Simulation summary

DFT-PBE predicts that RuCoSnAl (space group P4mm, No. 99) (constrained to the RuCoGaAl lattice) has an avg. NN distance r_NN of 2.515 angstrom and an average nearest-neighbor distance at the 14-coordinate Sn site of 2.752 angstrom.